DFT results

According to r²SCAN+rVV10, one gold atom on an unsupported, defect-free monolayer of 1T-PtSe$_{2}$ (at the first-order saddle point of the penetration path) has a distance of the atom from the monolayer mid-plane of 1.31 Å, a Q$_{B}$(Au) of 0.04 e and a Hirshfeld-partitioned spin magnetization on Au of 0.05 Bohr magnetons.
At the r²SCAN+rVV10 level, one H atom on free-standing monolayer 1H-WS2 with two S vacancies, one in each face and as close as they can be (where it lands) shows a guest–midplane distance of 1.01 Å, a Bader effective charge of H of -0.44 e, a magnetic moment of H inside the projector-augmented-wave sphere of 0.00 Bohr magnetons, a minimum interatomic distance d$_{min}$ between guest hydrogen and the sheet's tungsten of 1.93 Å, a largest atomic shift in the 2D host lattice of 0.11 Å and a net spin moment of 1 Bohr magnetons.
At the r²SCAN+rVV10 level, one In atom on free-standing pristine graphene sheet under 2% biaxial tension (where the adatom comes to rest) (remark: this method missed its lab check) shows a distance of the atom from the monolayer mid-plane of 2.39 Å.
According to r²SCAN+rVV10, one Cr atom on free-standing monolayer 1H-MoS2 with two S vacancies, one in each face and as close as they can be, at 4% biaxial tension (where it lands) (remark: this method missed its lab check) has a distance of the atom from the monolayer mid-plane of 2.02 Å.
At the r²SCAN+rVV10 level, one F atom on free-standing graphene with a six-atom hole (one ring) whose 6 rim atoms are replaced by N (where it lands) shows a guest–midplane distance of 1.70 Å, a Bader effective charge of F of -0.58 e, a magnetic moment of F inside the projector-augmented-wave sphere of 0.06 Bohr magnetons, a minimum interatomic distance d$_{min}$ between guest fluorine and the sheet's carbon of 1.48 Å, a largest atomic shift in the 2D host lattice of 0.45 Å and a net spin moment of 1 Bohr magnetons.
According to r²SCAN+rVV10, one Nb atom on a free-standing 1H-MoTe$_{2}$ monolayer with a top-bottom Te vacancy pair at the closest possible separation (at the first-order saddle point of the penetration path) has a distance of the atom from the monolayer mid-plane of 1.50 Å, a Q$_{B}$(Nb) of 0.85 e, a Hirshfeld-partitioned spin magnetization on Nb of 0.02 Bohr magnetons, a net magnetic moment (spin) of 1 Bohr magnetons, a shortest Nb-Mo distance of 2.44 Å and a shortest Nb-Te distance of 2.76 Å.
At the r²SCAN+rVV10 level, one magnesium atom on free-standing monolayer 1H-MoTe$_{2}$ with one molybdenum vacancy (where the adatom comes to rest) (remark: this method missed its lab check) shows a distance of the atom from the monolayer mid-plane of 0.12 Å.
At the r²SCAN+rVV10 level, lone rhenium adatom on suspended monolayer 1H-MoSe$_{2}$ with one Mo vacancy and its entire first Se coordination shell of six atoms also vacant (where the adatom comes to rest) (remark: this method missed its lab check) shows a distance of the atom from the monolayer mid-plane of 0.36 Å.
According to r²SCAN+rVV10, one N atom on free-standing monolayer h-BN with a single B vacancy whose 3 rim atoms are replaced by O (at a site where it displaces an atom of the sheet) (remark: bonds of the sheet break open) has a guest–midplane distance of 0.38 Å, a lateral offset from the center of the defect of 1.61 Å, a minimum interatomic distance d$_{min}$ between guest nitrogen and the sheet's oxygen of 1.31 Å and a minimum interatomic distance d$_{min}$ between guest nitrogen and the sheet's boron of 1.47 Å.
According to r²SCAN+rVV10, one P atom on free-standing pristine monolayer 1H-WSe2 (at a site where it displaces an atom of the sheet) (remark: bonds of the sheet break open) has a guest–midplane distance of 1.45 Å, a lateral offset from the center of the defect of 1.88 Å, a minimum interatomic distance d$_{min}$ between guest phosphorus and the sheet's selenium of 2.12 Å and a minimum interatomic distance d$_{min}$ between guest phosphorus and the sheet's tungsten of 2.40 Å.
According to r²SCAN+rVV10, Mn adatom on freestanding pristine h-BN monolayer, biaxially stretched by 6% (where the adatom comes to rest) (remark: this method missed its lab check) has a distance of the atom from the monolayer mid-plane of 3.41 Å.
At the r²SCAN+rVV10 level, single Cd atom on freestanding 1H-phase MoSe$_{2}$ monolayer with both Se atoms removed from each of two neighbouring columns (at the first-order saddle point of the penetration path) shows a distance of the atom from the monolayer mid-plane of 4.45 Å, a Q$_{B}$(Cd) of 0.12 e, a Hirshfeld-partitioned spin magnetization on Cd of 0.00 Bohr magnetons, a net magnetic moment (spin) of 0.0 Bohr magnetons, a shortest Cd-Se distance of 3.30 Å and a sheet distortion energy (E$_{dist}$) of 0.00 eV.
According to r²SCAN+rVV10, one S atom on free-standing monolayer 1H-WS2 with two S vacancies, one in each face and as close as they can be (at its landing spot on the sheet) has a guest–midplane distance of 1.66 Å, a Bader effective charge of S of -0.72 e, a magnetic moment of S inside the projector-augmented-wave sphere of 0.00 Bohr magnetons, a minimum interatomic distance d$_{min}$ between guest sulfur and the sheet's tungsten of 2.38 Å, a largest atomic shift in the 2D host lattice of 0.14 Å and a net spin moment of 0.00 Bohr magnetons.
At the r²SCAN+rVV10 level, one N guest atom on free-standing monolayer 1H-WS$_{2}$ with a top-and-bottom pair of V_S (closest possible) (at its landing spot on the sheet) shows a guest–midplane distance of 0.60 Å, a Bader effective charge of N of -1.38 e, a magnetic moment of N inside the projector-augmented-wave sphere of 0.03 Bohr magnetons, a minimum interatomic distance d$_{min}$ between guest nitrogen and the sheet's tungsten of 1.94 Å, a largest atomic shift in the 2D host lattice of 0.26 Å and a net spin moment of 1 Bohr magnetons.
At the r²SCAN+rVV10 level, one Pb atom on free-standing monolayer 1H-MoSe2 with two Se vacancies, one in each face and as close as they can be (where it lands) (remark: this method missed its lab check) shows a distance of the atom from the monolayer mid-plane of 2.52 Å.
According to r²SCAN+rVV10, isolated Sc atom on substrate-free 1T-PtS$_{2}$ single layer with a cross-layer S vacancy pair on nearest-neighbour top and bottom sites (where the adatom comes to rest) (remark: this method missed its lab check) has a distance of the atom from the monolayer mid-plane of 1.32 Å.